DFT results

With r²SCAN ΔSCF on r²SCAN+rVV10 geometries, we obtain for a surface Si atom (bonded to 4 N; 2.7 Å below the surface's top heavy atom; one of 9 alike) of β-Si3N4(0001) with 6.0 F and 6.0 NH per nm² (remark: its lab check passed, but had no case like this) a Si 2p3/2 BE (vs. E_vac, one-point calibration to experiment) of 106.91 eV.
With r²SCAN, we obtain for an O atom (bonded to 2 In and 2 Zn at 1.93 to 2.23 Å) in amorphous In-Zn oxide (In:Zn = 1:1) (defect-free, quenched sample 1) (remark: such values missed their lab check; a learned potential made the glass) an electric quadrupole coupling constant C_Q of the O-17 nucleus of -1.16 MHz and an electric-field-gradient (EFG) asymmetry η of 0.89.
Calculations on a C atom (in C5H6F3O2; bonded to 2 C and O) of reacted trifluoroacetylacetone (enol) (turned into C5H6F3O2 (with H from the slab, on Si)) on dimerized Si(100) (2×1) with a monolayer of H, one on each dimer atom (adsorbed at a surface density of 0.85 × 10¹⁴ per cm²) with PBEsol ΔSCF on r²SCAN+rVV10 geometries (remark: not checked against measurements; other products may be lower) yield a core-level C 1s binding-energy shift (relative to C bonded to O and 2 C in gaseous Htfac, 1.31, 1.38 and 1.48 Å from its heavy neighbours) of -2.50 eV.
With PBEsol (partly with r²SCAN force constants) + T-matrix and Boltzmann transport, we obtain for S on As's site in cubic BAs (F-43m) (charge +1, no free-carrier scattering, 1e20 defects/cm³) (remark: the same calculation in r2SCAN missed its lab check on dopants that give free carriers) an average phonon-defect scattering rate at 1.5 THz of 0.087 ns⁻¹, an average phonon-defect scattering rate at 2 THz of 0.27 ns⁻¹, an average phonon-defect scattering rate at 3 THz of 1.5 ns⁻¹, an average phonon-defect scattering rate at 4 THz of 7.3 ns⁻¹, an average phonon-defect scattering rate at 6 THz of 44 ns⁻¹ and an average phonon-defect scattering rate at 8 THz of 48 ns⁻¹.